Computed values

Calculations on SrPdAuIn2 (P4/nmm) with r2SCAN yield a nearest-neighbour bond length d(Pd–In) of 2.66 Å, a nearest-neighbour bond length d(Au–In) of 2.72 Å and a nearest-neighbour bond length d(Sr–Pd) of 3.55 Å.

Calculations on ZrF4 (No. 2) with r2SCAN yield a nearest-neighbour bond length d(Zr–F) of 2.03 Å.

With r2SCAN, we obtain for IrRu4Zr5 (No. 123) a nearest-neighbour bond length d(Zr–Ru) of 2.82 Å and a nearest-neighbour bond length d(Zr–Ir) of 2.83 Å.

Calculations on TiPaFe2O6 (No. 1) with r²SCAN+U yield a nearest-neighbour bond length d(Ti–O) of 1.96 Å, a nearest-neighbour bond length d(Fe–O) of 1.99 Å and a nearest-neighbour bond length d(Pa–O) of 2.13 Å.

With r²SCAN+rVV10, we obtain for Cs3Tl2InCl6 (C2/m) a nearest-neighbour bond length d(In–Cl) of 3.21 Å, a nearest-neighbour bond length d(Tl–Cl) of 3.22 Å and a nearest-neighbour bond length d(Cs–Cl) of 3.42 Å.

Calculations on CuLiP3O9 (No. 2) with r2SCAN yield a nearest-neighbour bond length d(P–O) of 1.47 Å, a nearest-neighbour bond length d(Cu–O) of 1.92 Å and a nearest-neighbour bond length d(Li–O) of 1.96 Å.

Calculations on ordered KNaTe0.5S0.5 (No. 99) with r²SCAN+rVV10 yield a nearest-neighbour bond length d(Na–S) of 2.84 Å, a nearest-neighbour bond length d(Na–Te) of 3.06 Å, a nearest-neighbour bond length d(K–S) of 3.23 Å and a nearest-neighbour bond length d(K–Te) of 3.41 Å.

With r2SCAN, we obtain for VTaSi (No. 62) a nearest-neighbour bond length d(V–Si) of 2.43 Å and a nearest-neighbour bond length d(Ta–Si) of 2.60 Å.